First-principles data

Calculations on the reaction H2O(g) → O(surface) + H2(g) on C54-type TiSi$_{2}$(001), clean and reconstructed, after O adsorption at 3.8 nm⁻² (1.57 nm² surface cell) with rev-vdW-DF2//r²SCAN+rVV10 (remark: not checked against measurements; a rebuilt layer, which a real surface needn't reach) yield a mean energy of reaction for building up this coverage from zero of -1.65 eV.
With r²SCAN, we obtain for an O atom (bonded to 2 Ga and 1 Zn; 3.76 Å from the defect) at an O vacancy holding one H (charge +1; as H on metal; the missing O was bonded to 2 Ga and 1 Zn; nearest metals Ga at 1.6 Å, Zn at 2.3 Å, Ga at 2.8 Å, Ga at 2.8 Å and Ga at 3.2 Å) in non-crystalline Ga-Zn oxide of metal composition Ga:Zn = 5:1 (remark: not checked against measurements; a learned potential made the glass; without the cell's charged background, about 0.2 eV higher per unit of positive charge; with the core hole its sign may differ) a ΔE$_{B}$(O 1s, initial state) with respect to the pristine-film O average of 0.09 eV and an O 1s binding energy shift in the initial-state approximation, relative to the same atom without the defect of 0.10 eV.
Calculations on an O atom (bonded to 2 In and 1 Zn; 2.80 Å from the defect) at an O vacancy (charge +2; the missing O was bonded to 2 In, 1 Ga and 1 Zn; nearest metals Ga at 1.6 Å, Zn at 2.1 Å, In at 2.6 Å, In at 2.8 Å and Zn at 3.4 Å) in amorphous InGaZnO_x (In/Ga/Zn molar ratio 2/1/2) with r²SCAN (remark: such values missed their lab check; a learned potential made the glass) yield a C_Q(¹⁷O) of 6.03 MHz and an electric field gradient asymmetry parameter of 0.41.
Calculations on the etch reaction 1/2 Sc2O3(s) + 3 CH3COOH(g) → Sc(CH3COO)3(g) + 1.5 H2O(g) of Sc$_{2}$O$_{3}$(s) (space group Ia-3) with ωB97M-V//r²SCAN+rVV10 (remark: only r2SCAN+rVV10 has a lab check's verdict) yield an overall energy of reaction per atom etched of 0.62 eV.
Calculations on the etch step (*N)2(*NH)Sn(NH2) + HF(g) → (*N)2(*NH)SnF + NH3(g) (HF replacing NH2; Sn in place of the reacting Si atom) on β-Si$_{3}$N$_{4}$(0001) (NH$_{2}$: 6.0 nm⁻², NH: 6.0 nm⁻²) (1.50 nm² surface cell) with HSE06-D3(BJ)//r²SCAN+rVV10 with a ωB97M-V cluster correction (remark: not checked against measurements) yield a reactant adsorption energy (negative if bound) of -0.76 eV, a reaction energy from separated reactants to separated products of -0.59 eV, a reaction energy from separated reactants to adsorbed products of -0.81 eV and an energy required to desorb the volatile reaction product of 0.22 eV.
Calculations on the ligand transfer F* + SnCl4 → Cl* + SnFCl3, which hands Cl to a top Si atom (originally bonded to 3 O and 1 F) on amorphous SiO$_{2}$ with 4.1×10¹⁴ F atoms/cm² (1.45 nm² surface cell) with HSE06-D3(BJ)//r²SCAN+rVV10 (remark: r2SCAN+rVV10 missed its lab check on barriers; one patch of a glass that a learned potential made; the surface is metastable, as it has a lower form) yield an E(TS) − E(adsorbed state) of 1.71 eV, an energy of the transition state relative to the isolated reactants of 0.97 eV, a reverse barrier from the adsorbed products of 0.42 eV and an overall energy barrier, desorption included (largest energy rise from any state to any later state) of 1.71 eV.
Calculations on randomly distributed substitutional V on Rh sites in Rh (space group Fm$\bar{3}$m) (N$_{defects}$/N$_{sites}$ = 2.9/100) with GGA-PBEsol yield a calculated density of 12.5 g/cm^3 and a relative volume difference from the pristine crystal with the same number of sites (uncertain by 0.5 percentage points or more) of -0.1 %.
Calculations on the band of the twist of NH2 bonded to two Ru (one mode per cell) at the reacting site before the step NH2* → NH* + H* (earlier: NH2 is adsorbed alone) on clean Ru(0001) surface (cell area 1.0 nm²) with rev-vdW-DF2 (remark: such values missed their lab check in r2SCAN+rVV10) yield a harmonic vibrational wavenumber ν̃ of 609 cm⁻¹.